DFT results

According to DFT (PBEsol), AlFe3Ge2 (P6/mmm) has a crystallographic density D_x of 6.772 g/cc, a mean distance to the closest neighbouring atom of 2.436 Å, an a-axis lattice constant of 4.951 Å, a c lattice constant of 3.925 Å and an average nearest-neighbor distance at the 6-coordinate Al site of 2.475 Å.
At the hybrid DFT (HSE06) level, Mg2N3Ta (C2/c) (-0.75% uniaxial strain along [010]) shows a mean atomic volume of 12 Å³/atom.
According to hybrid DFT (HSE06), Cs4Cu2PSb (Amm2) has a computed VBM–CBM gap of 1.8 eV.
According to PBEsol0, Br7GaSe (Pc) (+1% uniaxial strain along [100]) has a computed smallest direct gap of 3.872 eV.
At the DFT (PBEsol) level, LaEuAg2Cu2Ge4 (C222) shows a ΔE_f of -0.5 eV per atom.
According to DFT (PBEsol), FO4SeTl3 (I4/mcm) (+2.4% uniaxial strain along [001], other dimensions held) has a computed VBM–CBM gap of 2.7 eV.
According to hybrid DFT (HSE06), FeSbTi (P63mc) (remark: doubtful) has a DOS within ~0.2 eV of E_F of 0.339 states/eV per atom, a spin polarisation near the Fermi level of -30.15 % and a largest single-site spin moment (m_max) of 2.534 μB.
At the r²SCAN+D3(BJ) level, C6H16Al2Cl4N2 (P-1) (at 1.5 GPa) shows a computed VBM–CBM gap of 6.1 eV.
At the DFT (r2SCAN) level, Mg2O6TiZr (R3) (-2.4% biaxial strain in the (11-20) plane) shows a c lattice constant of 27.32 Å, a crystallographic density D_x of 4.490 g/cc, a mean distance to the closest neighbouring atom of 1.950 Å, a minimum first-shell distance around O of 1.859 Å, a longest O–X distance (X = first-shell neighbor) of 2.222 Å and a strain perpendicular to the (11-20) plane of 1.797 %.
At the EAM (force field) level, Co5Pd (P4/mmm) shows a mean atomic volume of 12 Å³/atom.
According to r²SCAN+SOC, BaBi2 (Fd-3m) has a ΔE_f of -0.6 eV per atom.
According to hybrid DFT (HSE06), O6Si3Sn (R3) (on the lattice of SnGe3O6) has a computed smallest direct gap of 2.842 eV and a direction-averaged hole mass m_h (harmonic mean) of 0.620 m_0.
According to AM05, Sr2LuSbO6 (C2/m) has an electron effective mass of 0.37 m_0.
According to DFT (PBEsol), Mg6PtRh2 (P-3m1) (remark: doubtful: two programs disagree under PBEsol) has a refractive index at a wavelength of 193 nm of 0.930.
According to GW (G0W0@HSE06), Al2RuTi (F-43m) (+1.5% biaxial strain in the (111) plane) has a computed smallest direct gap of 0.588 eV.
According to DFT (r2SCAN), PbPt6Ta (Amm2) (-0.5% biaxial strain in the (100) plane) has an a-axis lattice constant of 8.046 Å, a cell length b of 5.675 Å, a c lattice constant of 17.27 Å, a crystallographic density D_x of 19.70 g/cc, a mean distance to the closest neighbouring atom of 2.744 Å and a minimum first-shell distance around Pt of 2.710 Å.
According to DFT (PBEsol), BiLaMg2O6 (R3) (R3 order with 50% unlike pairs) has a mean atomic volume of 13 Å³/atom.
At the MS-PBEl level, Mo7Ta (P4/mmm) (-0.8% uniaxial strain along [110]) (remark: doubtful) shows a DOS within ~0.2 eV of E_F of 0.495 states/eV per atom.
According to PET-OMAD-S (machine-learned potential), Nb2GaC (R3m) has a mean atomic volume of 14 Å³/atom.
At the hybrid DFT (HSE06) level, Zr2CrWTa4C8 (P-1) (+3% biaxial strain in the (001) plane) shows a computed VBM–CBM gap of 0.0 eV.
According to HSE12, Bi3FeO7 (C2221) (remark: not the ground state) has a computed VBM–CBM gap of 0.0 eV.
According to HSE06@PBE, a two-dimensional crystal of BiOBr (bismuth oxybromide) (on the lattice of BiOCl) has an E_vac − E_CBM of 4.4 eV.
According to HSE06+D3, Pt2S6Ti (R-3) (at 1.5 GPa) has a mean atomic volume of 18 Å³/atom.
At the DFT (LDA) level, BiBrCa4Te2 (Cmme) (remark: doubtful: it includes the strain energy of another functional's geometry) shows a ΔE relative to the I4/mmm configuration of 16.04 meV per atom.